SiCl4/Ru(0001) was studied in RPBE//rev-vdW-DF2 (remark: the same calculation in rev-vdW-DF2 missed its lab check), where its surface binding energy of the adsorbate, Eb (negative if bound) equals 0.76 eV and its ΔEf (vs. HCl(g), SiH4(g), H2(g)) equals -1.99 eV.
H2(ads) on TiSi2(021) (C49 structure, Si termination, a < c < b) was studied in optB88-vdW//rev-vdW-DF2 (remark: the same calculation in rev-vdW-DF2 missed its lab check), where its surface binding energy of the adsorbate, Eb (negative if bound) equals -0.06 eV.
NO at the β-Si3N4(0001) surface with F and NH densities of 6.0 and 6.0 per nm² (intact molecule, surface coverage 0.67 nm^-2) was studied in ωB97M-V//r2SCAN+rVV10 (remark: not checked against measurements), where its adsorption energy, negative when adsorption is favourable equals -0.19 eV.
HCOOH on Si(100)(2×1) with a single OH and a single H on each dimer, the OH groups aligned on one side of the row (intact molecule, surface coverage 0.85 nm^-2) was studied in ωB97M-V//r2SCAN+rVV10 (remark: not checked against measurements; at best metastable, as a reacted form is lower in r2SCAN+rVV10), where its adsorption energy, negative when adsorption is favourable equals -0.70 eV.
SiF4 adsorbed on bare NiAl(110) (coverage 1.08 per nm², intact) was studied in r2SCAN+rVV10 (remark: this method missed its lab check; partly dissociated, with a bond stretched by over 18%), where its adsorption energy, negative when adsorption is favourable equals -0.58 eV.
Within CCSD(T)-corrected RPA+rSE//r2SCAN+rVV10, H2O on α-quartz SiO2(0001) with 9.7 F per nm² (intact molecule, surface coverage 0.70 nm^-2) (remark: not checked against measurements) is found to have an adsorption energy, negative when adsorption is favourable of -0.29 eV.
HCHO adsorbed on Si-terminated NbSi2(10-12) was studied in r2SCAN+rVV10//rev-vdW-DF2 (remark: the same calculation in rev-vdW-DF2 missed its lab check; the surface itself rearranges), where its surface binding energy of the adsorbate, Eb (negative if bound) equals -2.11 eV and its ΔEf (vs. CH4(g), H2O(g), H2(g)) equals 0.50 eV.
Within rev-vdW-DF2//r2SCAN+rVV10, WOCl4 on (2×1) Si0.5Ge0.5(100) with the dimer dangling bonds saturated by hydrogen, one H per dimer atom (intact molecule, surface coverage 0.82 nm^-2) (remark: not checked against measurements; the gap nearly closes, so it's sensitive to the cell and method; one random arrangement of the alloy) is found to have an adsorption energy, negative when adsorption is favourable of -0.67 eV.